Calculated properties

Compound & Case & Method & Remark & Result \\
\hline
Mg/Ti co-substituted wurtzite AlN with cation-site fractions of 16.7% Mg and 16.7% Ti & (0001) film, 0% biaxial strain, one Al$_{32}$Mg$_{8}$Ti$_{8}$N$_{48}$ SQS, lowest-barrier unconstrained switching path found, 48 f.u. & DFT-LDA & not checked against measurements & polarisation switching barrier 66.8 meV per formula unit \\
HfO$_{2}$:Sr (Pca2₁, 3.12% cation-site substitution, 1.56% of O sites vacant for charge balance) & (001) film, +2% biaxial strain, one Hf$_{31}$SrO$_{63}$ SQS, lowest-barrier unconstrained switching path found, 32 f.u. & HSE06 on r2SCAN+rVV10 geometries & not checked against measurements; the path passes a structure below both polar states; its saddle is one of uniform reversal & polarisation switching barrier 13.4 meV per formula unit \\
polar orthorhombic (Pca21) ZrO$_{2}$ with Y on 12.5% of the cation sites and W on 6.25% of the cation sites & no applied stress, one quasirandom Zr$_{26}$Y$_{4}$W$_{2}$O$_{64}$ supercell, single-domain homogeneous reversal, Pbcm-mediated, O crossing from one side of the cation planes to the other & DFT-LDA & not checked against measurements & polarisation switching barrier 144.6 meV per formula unit; energy of the switched state relative to the initial state, with the dopant sites unchanged 1.3 meV per formula unit; spontaneous polarisation along c, taken as half the switched charge 68.8 μC/cm2 \\
Hf$_{0.5}$Zr$_{0.5}$O$_{2}$:Mg (Pca2₁, 6.25% cation-site substitution, 3.12% of O sites vacant for charge balance) & (001) epitaxial film, biaxial strain of -2%, alloy modelled by one Hf$_{15}$Zr$_{15}$Mg$_{2}$O$_{62}$ SQS, spatially uniform switching by oxygen transit through the metal planes, via Pbcm & GGA-PBEsol & not checked against measurements & polarisation switching barrier 138.8 meV per formula unit; energy of the switched state relative to the initial state, with the dopant sites unchanged 16.9 meV per formula unit; spontaneous polarisation along c, taken as half the switched charge 69.6 μC/cm2 \\
wurtzite ZnO with S on 2.08% of the anion sites & stress-free, Zn48O47S cell, uniform polarization reversal through the layered hexagonal structure & r2SCAN+rVV10 & not checked against measurements & polarisation switching barrier 116.3 meV per formula unit; energy of the switched state relative to the initial state, with the dopant sites unchanged 0.0 meV per formula unit; spontaneous polarisation along c, taken as half the switched charge 84.9 μC/cm2 \\
ZrO$_{2}$:Er (Pca2₁, 6.25% cation-site substitution, 1.56% of O sites vacant for charge balance) & (001) thin film, in-plane biaxial strain 0%, one Zr$_{30}$Er$_{2}$O$_{63}$ quasirandom supercell, homogeneous ferroelectric switching along the polar/spacer layer-exchange path & GGA-PBEsol & not checked against measurements & polarisation switching barrier 34.0 meV per formula unit; energy of the switched state relative to the initial state, with the dopant sites unchanged 15.7 meV per formula unit; spontaneous polarisation along c, taken as half the switched charge 48.6 μC/cm2 \\
polar orthorhombic (Pca21) ZrO2 with Sr on 3.12% of the cation sites and Ta on 6.25% of the cation sites & stress-free, one quasi-random Zr29Ta2SrO64 cell, uniform polarization reversal through the tetragonal structure & GGA-PBEsol & not checked against measurements & polarisation switching barrier 40.0 meV per formula unit; energy of the switched state relative to the initial state, with the dopant sites unchanged -4.6 meV per formula unit; spontaneous polarisation along c, taken as half the switched charge 54.2 μC/cm2 \\
ZrO$_{2}$:La (Pca2₁, 6.25% cation-site substitution, 1.56% of O sites vacant for charge balance) & (111) epitaxial film, biaxial strain of -1%, alloy modelled by one Zr$_{30}$La$_{2}$O$_{63}$ SQS, spatially uniform switching by oxygen transit through the metal planes, via Pbcm & HSE06 on r2SCAN+rVV10 geometries & not checked against measurements & polarisation switching barrier 148.0 meV per formula unit \\